Calculated properties

Within r2SCAN+rVV10, triclinic C7H8AgN3O4 (#2) is found to have an O–H nearest-neighbor distance of 1.00 Å, a C–H nearest-neighbor distance of 1.08 Å, an O–N nearest-neighbor distance of 1.24 Å, a C–N nearest-neighbor distance of 1.29 Å, a closest C–C contact distance of 1.39 Å and an Ag–N nearest-neighbor distance of 2.18 Å.
Within DFT (r2SCAN), KLiSi2O5 (P21) is found to have an energy separation between the two highest valence bands of 0.00 eV.